First-principles data

HSE06 gives Cu on Zn's site next to Li on Zn's site in wurtzite ZnO (space group P63mc) (charge 0, spin 1, about Cs symmetry, nucleus: Zn with 4 O at 1.96 to 1.97 Å, 3.21 Å from the atom with the most spin, mean of 2 alike) a quadrupole coupling eQVzz/h of ⁶⁷Zn of 4.81 MHz, a field-gradient asymmetry η of 0.49, a net spin on the atom (in its Voronoi cell) of 0.003 electrons, a net s spin on the atom (in its PAW sphere) of -0.002 electrons, a net p spin on the atom (in its PAW sphere) of -0.001 electrons and a net d spin on the atom (in its PAW sphere) of 0.007 electrons. HSE06 gives Zn_Al–Va_Al in alpha-aluminium oxide (charge -1, spin 3/2, about C1 symmetry, nucleus: Zn with 6 O at 1.93 to 2.18 Å, part of the defect, 4.69 Å from the atom with the most spin) (remark: the ground state is unsure) a quadrupole coupling eQVzz/h of ⁶⁷Zn of 18.3 MHz, a field-gradient asymmetry η of 0.16, a net spin on the atom (in its Voronoi cell) of 0.035 electrons, a net s spin on the atom (in its PAW sphere) of -0.007 electrons, a net p spin on the atom (in its PAW sphere) of -0.006 electrons and a net d spin on the atom (in its PAW sphere) of 0.046 electrons.